Simulation summary

* cubic AuGaAl in F-43m, cubic: GGA-PBEsol lowest optical phonon at the zone centre (negative if imaginary) 164.8 cm⁻¹
* monoclinic SnGe3O8 in P2, monoclinic, uniaxial strain ε = +1% along [001]: GGA-PBEsol lowest optical phonon at the zone centre (negative if imaginary) 159.4 cm⁻¹, mean electronic relative permittivity 4.697, long-wavelength refractive index (mean over directions) 2.167
* La2SSe2 in P-6m2, -2.4% biaxial strain in the (10-10) plane: PET-MAD-S 1.6+D3(BJ) (machine-learned potential) lowest optical phonon at the zone centre (negative if imaginary) -59.53 cm⁻¹
* orthorhombic CuTlAl in Fmmm, orthorhombic: PET-MAD-S 1.6 (machine-learned potential) (remark: doubtful: it relaxed to a cell whose proportions differ from the given one's by over 8%) lowest optical phonon at the zone centre (negative if imaginary) 29.70 cm⁻¹
* trigonal Cd3Zn3SSe5 in P3m1, trigonal: PET-OMAD-S (machine-learned potential) lowest optical phonon at the zone centre (negative if imaginary) 23.84 cm⁻¹
* tetragonal NaSbHf2O6 in I-42m, tetragonal: PET-OMat-S (machine-learned potential) lowest optical phonon at the zone centre (negative if imaginary) -178.7 cm⁻¹
* hexagonal strontium digallide in P6/mmm, hexagonal, uniaxial strain ε = +0.8% along [1-100]: PET-OMAD-S (machine-learned potential) lowest optical phonon at the zone centre (negative if imaginary) 79.66 cm⁻¹
* Ga2Al2PSb3 in Pm, +0.75% biaxial strain in the (001) plane: MACE-MPA-0+D3(BJ) (machine-learned potential) lowest optical phonon at the zone centre (negative if imaginary) 51.68 cm⁻¹
* Cd3ZnSe4 in Cm: PET-MAD-S 1.6 (machine-learned potential) lowest optical phonon at the zone centre (negative if imaginary) 34.06 cm⁻¹
* trigonal CdZnSeTe in P3m1, trigonal: GGA-PBE lowest optical phonon at the zone centre (negative if imaginary) -27.71 cm⁻¹
* hexagonal La2O3 in P-3m1, +3% biaxial strain in the (0001) plane: PBE+D3(BJ) lowest optical phonon at the zone centre (negative if imaginary) 104.5 cm⁻¹
* tetragonal stannic oxide in P42/mnm, tetragonal, lattice fixed to that of RuO2: r²SCAN lowest optical phonon at the zone centre (negative if imaginary) -158.9 cm⁻¹
* tetragonal BaPtSi3 in I4mm, tetragonal, -1.5% uniaxial deformation along [001], cell otherwise fixed: PET-MAD-S 1.6 (machine-learned potential) lowest optical phonon at the zone centre (negative if imaginary) 117.7 cm⁻¹
* Bi2Te2S in R-3m: PET-OMAD-S+D3(BJ) (machine-learned potential) lowest optical phonon at the zone centre (negative if imaginary) 43.05 cm⁻¹
* orthorhombic Pb2HfZrO6 in Pmm2, orthorhombic: MACE-MPA-0 (machine-learned potential) lowest optical phonon at the zone centre (negative if imaginary) -58.05 cm⁻¹
* tetragonal Pb2ZrTaO6 in P4/mmm, tetragonal: MACE-MPA-0 (machine-learned potential) lowest optical phonon at the zone centre (negative if imaginary) -111.2 cm⁻¹
* hexagonal lithium nitride in P6/mmm, hexagonal, (0001) plane strained biaxially by +1%, remaining dimensions unchanged: GGA-PBEsol lowest optical phonon at the zone centre (negative if imaginary) -79.12 cm⁻¹
* orthorhombic SiGe in Pmma, orthorhombic, at 6 GPa: SCAN lowest optical phonon at the zone centre (negative if imaginary) 99.15 cm⁻¹
* tetragonal MgGeO2 in P4mm, tetragonal: DFT-LDA (remark: doubtful) lowest optical phonon at the zone centre (negative if imaginary) 123.0 cm⁻¹
* ZrSe2, sheet, +1.2% uniaxial strain along a shortest lattice vector: GGA-PBEsol lowest optical phonon at the zone centre (negative if imaginary) 102.7 cm⁻¹
* trigonal SnTiS4 in P-3m1, trigonal: PET-OMAD-S+D3(BJ) (machine-learned potential) lowest optical phonon at the zone centre (negative if imaginary) 44.93 cm⁻¹
* tetragonal YSc2AlN4 in I-4m2, tetragonal: PET-OMAD-S (machine-learned potential) lowest optical phonon at the zone centre (negative if imaginary) -199.4 cm⁻¹
* hexagonal niobium phosphide in P-6m2, hexagonal, biaxially strained by -0.75% in the (10-10) plane: optB88-vdW lowest optical phonon at the zone centre (negative if imaginary) 325.0 cm⁻¹
* LiBiHfTiO6 in F-43m: MACE-MPA-0+D3(BJ) (machine-learned potential) lowest optical phonon at the zone centre (negative if imaginary) -255.5 cm⁻¹